With DFT (r2SCAN), we obtain for a Pd substitutional on Si in 4H-SiC (4H polytype, hexagonal (h) Si site, charge -1, 3 unpaired electrons) a shortest Pd–C distance around Pd (×3) of 2.08 angstrom, a stretching force constant between palladium and each of its 3 nearest carbon atoms of 7.6 eV/Å², a 4th shortest Pd–C interatomic distance of 2.10 angstrom and a bond-stretching force constant k between Pd and its 4th closest C atom of 7.3 eV/Å². With ωB97M-V with measured sublimation enthalpies, we obtain for the reaction MoCp(CO)2(NO)(g) → Mo(s) + 3/2 C2H2(g) + HCN(g) + 3 CO(g) + 1/2 H2(g) (remark: this method missed its lab check) a ΔrH(298 K) of 3.17 eV. Calculations on the reaction [C4H9S]* + HfCl4 → Cl* + [C4H9S]HfCl3 at a full inhibitor layer of butanethiol (bound by BuSH + OH* → C4H9S* + H2O; 3.3 per nm²) on amorphous HfO₂ surface with an OH density of 6.7 nm⁻² (1.19 nm² cell) with HSE06-D3(BJ)//r2SCAN+rVV10 (remark: not checked against measurements; one patch of a glass that a learned potential made) yield a reaction energy to the fully separated products, referenced to the separated reactants of 0.39 eV. With r2SCAN+rVV10, we obtain for wurtzite Zn0.67Mg0.33O with Se on 8.33% of the anion sites (stress-free, one quasi-random Zn32Mg16O44Se4 cell) (remark: not checked against measurements) a thickness coupling coefficient kt² of 11.0 %. With HSE06 on r2SCAN geometries, we obtain for an O atom (bonded to 1 In, 1 Ga and 1 Zn; 3.20 Å from the defect) at an O vacancy (charge +2; the missing O was bonded to 2 In and 1 Ga; nearest metals Ga at 2.2 Å, In at 2.5 Å, In at 2.6 Å, Ga at 3.1 Å and In at 3.4 Å) in amorphous oxide with a metal composition of In:Ga:Zn = 1:4:1 (remark: such values missed their lab check; a learned potential made the glass) a ¹⁷O quadrupolar coupling constant C_Q of 5.80 MHz. With r2SCAN+rVV10//rev-vdW-DF2, we obtain for the reaction Ir(MeCp)(cod)* → Ir(cyclo[CCH2CH2CHCHCH2CH2CH])(MeCp)* + H* on Ir(111) precovered with 1.2 (MeCp) per nm² (1.61 nm² cell, cod: 1,5-cyclooctadiene) (remark: the same calculation in rev-vdW-DF2 missed its lab check on clean surfaces' barriers; the barrier may be too high, as the path starts above the reactants' lowest state; any barrier to entering the layer is left out) a TS energy vs. gas-phase reactant of -0.87 eV. Calculations on O₃ on an a-InGaZnO₄ surface with an OH density of 6.9 nm⁻² (coverage 0.86 per nm², intact) with rev-vdW-DF2//r2SCAN+rVV10 (remark: not checked against measurements; one small patch, and a learned potential made the glass; the surface is metastable, as it has a lower form; a bond of the surface opens) yield an E_slab+ads − E_slab − E_ads,free of -0.58 eV. With HSE06 on r2SCAN geometries, we obtain for an O atom (bonded to 4 In at 2.08 to 2.32 Å) in In₂O₃ in the amorphous phase (defect-free, quenched sample 4) (remark: such values missed their lab check; a learned potential made the glass) a ¹⁷O quadrupolar coupling constant C_Q of -2.31 MHz. Calculations on H₂S/SrO-terminated tetragonal SrTiO₃(001) (clean) (coverage 0.83 per nm², intact) with r2SCAN+rVV10 (remark: the real surface's reconstruction is left out; at best metastable, as a reacted form is lower in r2SCAN+rVV10) yield an adsorbate net charge from Bader analysis of -0.04 e and a ΔE_vac on adsorption of -0.17 eV. Calculations on the decomposition of adsorbed CH₂NH₂ to adsorbed CHNH₂ and adsorbed H on the nitrogen-terminated (10-11) face of ε-TaN with harmonic transition-state theory on rev-vdW-DF2 (remark: this method missed its lab check on barriers) yield a log10 of the forward rate constant in s⁻¹ at 200 °C of 5.6, a log10 of the forward rate constant in s⁻¹ at 300 °C of 6.8, a log10 of the forward rate constant in s⁻¹ at 400 °C of 7.7 and a base-10 logarithm of the per-site reverse rate constant in s⁻¹ at 300 °C and unit coverages of 1.2. With PBEsol (partly with r2SCAN force constants) + T-matrix and Boltzmann transport, we obtain for substitutional Ta in diamond cubic Si (Fd-3m) (charge -1, 2 unpaired electrons, no free-carrier scattering, 1e20 defects/cm³) (remark: the same calculation in r2SCAN missed its lab check on dopants that give free carriers; leaves out scattering by the defect's spin or reorientation; from a small supercell, whose images affect the defect strongly) a κph at T = 200 K of 58.2 W/m-K, a κph at T = 400 K of 36.2 W/m-K and a κph at T = 600 K of 26.8 W/m-K. With rev-vdW-DF2, we obtain for the reaction SiHCl* → SiCl* + H* on Co/Si-terminated CoSi(100) (remark: not checked against measurements) a reaction energy for separately adsorbed reactants and products of 0.07 eV. With r2SCAN+rVV10, we obtain for B impurity at the coincidence-matched Rh(111)/bilayer-graphene heterointerface (one solute atom per 0.81 nm², matched at 13:16 surface cells, rotated by 13.9°, graphene strained by -1.6% and -1.6%) (remark: not checked against measurements; an idealized interface, with no sites tried inside the graphene) an E_seg at the most stable segregation site, relative to an interstitial site in bulk Rh (negative if bound) of -0.49 eV. Calculations on RbC₈ (Fddd) (r2SCAN structure, axes a < b < c) with r2SCAN + Boltzmann transport with a constant mean free path (remark: this method missed its lab check; so anisotropic that a polycrystal's value can lie far from the mean) yield an ordinary RH (B ∥ a, B → 0, 295 K) of -12.9 ×10⁻¹⁰ m³/C, an ordinary Hall coefficient for B ∥ b and ωcτ ≪ 1 at 295 K (RH < 0 for electrons) of 0.484 ×10⁻¹⁰ m³/C, an ordinary Hall coefficient R0 in the low-field limit (T = 295 K, H ∥ c, negative for electrons) of 1.02 ×10⁻¹⁰ m³/C and a low-field ordinary Hall constant at 295 K, averaged over field directions (positive if hole-like) of -3.79 ×10⁻¹⁰ m³/C. Calculations on the gas-phase dissociative ionization e⁻ + RuF2(CO) → RuF(CO)⁺ + F + 2 e⁻ with PBE0-D3(BJ)//ωB97X-D3(BJ) (remark: not checked against measurements; a ground state's spin is unsure) yield a 0 K thermochemical limit for the reaction of 12.95 eV. Calculations on HfCl₄/Ti(0001), clean surface (coverage 0.84 per nm², intact) with rev-vdW-DF2 (remark: the program warned about an electronic state; may include a change of the slab's magnetic state; at best metastable, as a reacted form is lower in r2SCAN+rVV10) yield a d_min(Hf_ads-Ti_surf) of 2.55 angstrom.